Task: estimate the rev-vdW-DF2 result for the elementary step BBB* → B2* + B* on the Si-terminated (011) surface of IrSi (axes b < a < c) (remark: the saddle has no imaginary mode on a rigid slab).
Answer: B-B distance in the transition state (breaking bond) 2.42 Å, net Bader charge on the adsorbate in the transition state -0.65 e and zero-point correction to the forward barrier -0.03 eV